Simulation summary

| Formula | Symmetry | System | Functional | Result |
|---|---|---|---|---|
| B20 CrGe | P2₁3 | - | BEEF-vdW | D(E) averaged from about 0.2 eV below to about 0.2 eV above E_F 0.933 states/eV per atom; spin polarization around the Fermi energy 42.48 %; max. atomic spin moment m_s 1.026 μB |
| Zr3NbAg2 | P4/mmm | on the lattice of Zr3NbPd2 | HSE06 | D(E) averaged from about 0.2 eV below to about 0.2 eV above E_F 0.894 states/eV per atom |
| ZrNbCO | P4/mmm | - | r²SCAN | D(E) averaged from about 0.2 eV below to about 0.2 eV above E_F 0.378 states/eV per atom; average band velocity magnitude at E_F 7.669 10⁵ m/s; isotropically averaged Drude plasma energy 7.301 eV; ab-plane unscreened plasma frequency 8.215 eV; Drude plasma energy ħω_p along the c axis 4.995 eV; directionally averaged resistivity–mean free path product 7.515 10⁻¹⁶ Ω m² |
| La2TlTe | Cmcm | - | r2SCAN+D4 | D(E) averaged from about 0.2 eV below to about 0.2 eV above E_F 0.653 states/eV per atom |
| Al1 Nb1 Ti1 | Imma | - | HSE06 | D(E) averaged from about 0.2 eV below to about 0.2 eV above E_F 0.700 states/eV per atom |
| In1 S2 Ta1 | P-6m2 | +2.4% strain applied along the [0001] axis | WC | D(E) averaged from about 0.2 eV below to about 0.2 eV above E_F 0.356 states/eV per atom; average band velocity magnitude at E_F 5.182 10⁵ m/s; σ (uniaxial, tension positive) 2.734 GPa |
| Mo3 Rh1 | P6₃/mmc | - | PBEsol | D(E) averaged from about 0.2 eV below to about 0.2 eV above E_F 1.236 states/eV per atom |
| Al1 Hf4 In1 | P-6m2 | in the Sc₄InAl lattice | SOGGA11 | D(E) averaged from about 0.2 eV below to about 0.2 eV above E_F 1.034 states/eV per atom |